DFT results

With r2SCAN+U, we obtain for YbU(BO3)2 (space group R-3) a mean interband ε2 from 800 to 2500 nm of 0.12.
Calculations on MgCoSi2 (space group Cmcm) with DFT (r2SCAN) yield a plasma frequency of 4.74 eV, a rms Fermi velocity of 5.93 ×10⁵ m/s, a resistivity times mean free path of 13.9 ×10⁻¹⁶ Ω m², a lowest plasma frequency of 3.71 eV, a highest plasma frequency of 5.48 eV and a resistivity times mean free path along best axis of 10.4 ×10⁻¹⁶ Ω m².
Calculations on Ca(O2)2 (space group P2/m) with r2SCAN+rVV10 yield a largest spin moment within a sphere of 0.55 μB.
With r2SCAN+rVV10, we obtain for PrAsTe (space group Pnma) (remark: 4f levels left out) an energy above hull of 0.0 meV/atom, a density of 6.89 g/cm³ and a formation energy with spin-orbit coupling of -1.435 eV/atom.
Calculations on Cu5Au4Zn2 (space group P2/m) with DFT (r2SCAN) yield a permittivity at 633 nm (ε1) of -12 and a permittivity at 633 nm (ε2) of 8.0.
Calculations on C9H8CuN4O3 (space group P-1) with r2SCAN+rVV10 yield a shear modulus of 7.7 GPa, a Young's modulus of 19.9 GPa, a Poisson ratio of 0.29, a density of 1.81 g/cm³, a hydrostatic bulk modulus of 12.6 GPa and a universal anisotropy index of 4.0.
Calculations on double perovskite Ba2YSbO6 with DFT (r2SCAN) yield an electrons per atom (filled shells, Sb 5p) of 1.1, a band centre from the valence band top (filled shells, Sb 5p) of -4.01 eV, an electrons per atom (filled shells, O 2p) of 5.1 and a band centre from the valence band top (filled shells, O 2p) of -1.66 eV.
With r2SCAN shifted to the HSE06 gap with spin–orbit coupling, we obtain for Bi2Ge2O7 (space group C2/m) a refractive index at long wavelengths of 2.09, an electronic permittivity of 4.39, a refractive index at 589 nm of 2.17, a birefringence at long wavelengths of 0.112, a birefringence at 589 nm of 0.128 and a Abbe number of 18.
Calculations on CaLaY2Bi4 (space group P2/m) with r2SCAN+rVV10 yield a mean Bader charge (Ca) of 1.40 e, a mean Bader charge (La) of 1.55 e, a mean Bader charge (Y) of 1.69 e and a mean Bader charge (Bi) of -1.58 e.
Calculations on CuInHfTe3 (space group Cmcm) with r2SCAN+rVV10 shifted to the HSE06 gap yield a calculated onset above band gap of 0.04 eV, an onset of direct absorption at 10 per μm of 1.26 eV, a direct absorption at 589 nm of 39 per μm and an efficiency of an ideal solar cell 0.5 μm thick by direct absorption of 11.1 %.
With DFT (r2SCAN), we obtain for Ca2GdRuO6 (space group Pc) a Curie Weiss temperature of -14 K.
With r2SCAN+U, we obtain for KCuNiF6 (space group Ima2) a hole mass (along a) of 1.4 m_e.
Calculations on RbAgZrSe3 (space group P2_1/m) with r2SCAN+rVV10 shifted to the HSE06 gap yield a refractive index at 589 nm (at 19° from a) of 2.78, a refractive index at 589 nm (at 40° from c) of 3.17 and a refractive index at 589 nm (along b) of 3.53.
Calculations on MnC2O4·2H2O (space group C2/c) with r2SCAN+U+rVV10 yield a field gradient Vzz (Mn) of 4.34 ×10²¹ V/m², a field gradient's asymmetry (Mn) of 0.74, a quadrupole coupling size (Mn) of 34.7 MHz, a highest NQR line (Mn) of 9.57 MHz, a field gradient Vzz (C) of 3.62 ×10²¹ V/m² and a field gradient's asymmetry (C) of 0.29.
Calculations on beta-FeP4 (space group C2/c) with DFT (r2SCAN) yield a bulk over shear modulus of 1.16, a longitudinal sound speed of 8.74 km/s, a transverse sound speed of 5.54 km/s, a mean sound speed of 6.09 km/s, a Debye temperature of 744 K and a minimum lattice thermal conductivity of 1.9 W/(m K).
With DFT (r2SCAN), we obtain for Pd4Au5Zn2 (space group P2/m) a resistivity times mean free path along worst axis of 13.9 ×10⁻¹⁶ Ω m².
Calculations on Mg3Ga3Al (space group C2/m) with DFT (r2SCAN) yield a formation energy of -0.1 eV/atom.
Calculations on NHS7 (space group Pnma) with r2SCAN+rVV10 shifted to the HSE06 gap yield an onset of direct absorption at 1 per μm of 3.97 eV, a calculated onset above band gap of 0.35 eV, an onset of direct absorption at 10 per μm of 4.20 eV, a direct absorption at 589 nm of 0.00 per μm and an efficiency of an ideal solar cell 0.5 μm thick by direct absorption of 0.2 %.
Calculations on MgGaAlTe4 (space group I-4) with r2SCAN+rVV10 yield a bulk over shear modulus of 1.87, a longitudinal sound speed of 3.42 km/s, a transverse sound speed of 1.91 km/s, a mean sound speed of 2.12 km/s, a Debye temperature of 199 K and a minimum lattice thermal conductivity of 0.40 W/(m K).
With DFT (r2SCAN), we obtain for C40 vanadium digermanide (space group P6_422) (remark: metallic, and in good metals electrons carry most of the heat) a bulk over shear modulus of 1.27, a longitudinal sound speed of 6.28 km/s, a transverse sound speed of 3.90 km/s, a mean sound speed of 4.30 km/s, a Debye temperature of 525 K and a minimum lattice thermal conductivity of 1.3 W/(m K).
With DFT (r2SCAN), we obtain for Ti2WB6 (space group P6/mmm) a bulk modulus of 292 GPa.
Calculations on TlAc2PaS6 (space group R3) with r2SCAN+rVV10 yield a volume of 30 Å³/atom.
Calculations on NiPdB (space group P2_1/m) with DFT (r2SCAN) yield a calculated band gap of 0.0 eV.
With DFT (r2SCAN), we obtain for SrTiPt2Al (space group I-4m2) (remark: metallic, and in good metals electrons carry most of the heat) an electronic thermal conductivity by Wiedemann Franz at 300 K of 9.2 W/(m K), a bulk over shear modulus of 3.42, a longitudinal sound speed of 4.02 km/s, a transverse sound speed of 1.84 km/s, a mean sound speed of 2.07 km/s, a Debye temperature of 227 K and a minimum lattice thermal conductivity of 0.58 W/(m K).